Calculated properties

Al2Ga4Cu6Hf in Immm / DFT (PBEsol) / density 8.35 g/cm³ / states at Fermi level 0.28 per eV per atom
NiCu7O4 in R-3m / r2SCAN meta-GGA / density 6.27 g/cm³ / energy above competing phases 125 meV/atom / cohesive energy 4.06 eV/atom
double perovskite CrMn2SbO6 / r2SCAN+U / density 5.92 g/cm³ / energy above competing phases 31 meV/atom
KNaSbAsF10 in P1 / r2SCAN+rVV10 / density 3.51 g/cm³ / energy above competing phases 42 meV/atom / cohesive energy 3.86 eV/atom
HfInAgS4 in P4_122 / r2SCAN+rVV10 / density 5.60 g/cm³ / energy above competing phases 96 meV/atom / cohesive energy 4.54 eV/atom
Na12V4O17 in Pm / r2SCAN meta-GGA / density 2.64 g/cm³ / energy above competing phases 28 meV/atom / cohesive energy 4.67 eV/atom
Ta2In2Ba2O9 in P-3m1 / r2SCAN meta-GGA / density 7.99 g/cm³ / energy above competing phases 80 meV/atom / cohesive energy 6.12 eV/atom
Bi3Ba5 in P6_3/mcm / r2SCAN+rVV10 / density 6.18 g/cm³ / energy above competing phases -42 meV/atom / cohesive energy 3.50 eV/atom; vs experiment: density = 6.31 g/cm³ (Mn5Si3 type, X-ray diffraction)
ZnRh5Co4 in P4/mmm / r2SCAN meta-GGA / density 10.51 g/cm³ / energy above competing phases 55 meV/atom / cohesive energy 4.81 eV/atom / states at Fermi level 0.73 per eV per atom
Au2Zn3O6 in Cccm / r2SCAN meta-GGA / density 7.63 g/cm³ / energy above competing phases 99 meV/atom / cohesive energy 3.46 eV/atom
KHC2O in P1 / r2SCAN+rVV10 / density 2.20 g/cm³ / energy above competing phases 43 meV/atom / cohesive energy 5.15 eV/atom
Al4SiO8 in C2/m / r2SCAN meta-GGA / density 3.55 g/cm³ / energy above competing phases 61 meV/atom / cohesive energy 6.40 eV/atom; vs experiment: Al4SiO8 (mullite, orthorhombic, Pbam): density = 3.124 g/cm³ (298 K)
MgBiO3 in R3 / r2SCAN meta-GGA / density 7.41 g/cm³ / energy above competing phases 76 meV/atom / cohesive energy 4.28 eV/atom
GaMgS2Cl in R3m / r2SCAN+rVV10 / density 3.06 g/cm³ / energy above competing phases 7 meV/atom / cohesive energy 3.89 eV/atom
Cs3NaAu in Cmcm / r2SCAN+rVV10 / density 3.15 g/cm³ / energy above competing phases 33 meV/atom / cohesive energy 1.56 eV/atom / states at Fermi level 0.60 per eV per atom
Ag4Hg4V3O16As in C2 / r2SCAN meta-GGA / density 7.05 g/cm³
V2TiC3 in C2/m / r2SCAN meta-GGA / density 5.55 g/cm³ / energy above competing phases 44 meV/atom / cohesive energy 6.83 eV/atom / states at Fermi level 0.46 per eV per atom
Sn4InTe2 in R-3m, no spin / r2SCAN meta-GGA / density 5.64 g/cm³ / cohesive energy 3.03 eV/atom / states at Fermi level 0.067 per eV per atom
RbKAl2Ta2O6F6 in Cm / r2SCAN meta-GGA / density 4.81 g/cm³ / energy above competing phases 31 meV/atom / cohesive energy 5.94 eV/atom
ScSbS3 in P21/m / r2SCAN+rVV10 / density 3.76 g/cm³ / energy above competing phases 48 meV/atom / cohesive energy 4.47 eV/atom
Bi2Ge3Te6 in R-3m / r2SCAN+D4 / density 6.97 g/cm³ / energy above competing phases 53 meV/atom; vs experiment: density = 7.15 g/cm³ (hexagonal)
Ni4GeP in Pnma / r2SCAN meta-GGA / density 8.22 g/cm³ / energy above competing phases 20 meV/atom / cohesive energy 4.71 eV/atom / states at Fermi level 0.40 per eV per atom
P3N3F6 in Pnma / r2SCAN meta-GGA / density 2.30 g/cm³ / energy above competing phases 10 meV/atom / cohesive energy 4.41 eV/atom; vs experiment: density = 2.237 g/cm³ (orthorhombic, 293 K)
Mn6C3Sb2 in P4_2/m / r2SCAN meta-GGA / density 6.84 g/cm³ / energy above competing phases 90 meV/atom / cohesive energy 4.34 eV/atom / states at Fermi level 0.26 per eV per atom